Simulation summary

WPt<sub>2</sub>Cu [P4/mmm], +1.5% equibiaxial strain in (100)
functional: WC
near-Fermi-level density of states (DOS, window half-width ≈ 0.2 eV): 0.479 states/eV per atom
mean magnitude of the group velocity on the Fermi surface: 5.429 10⁵ m/s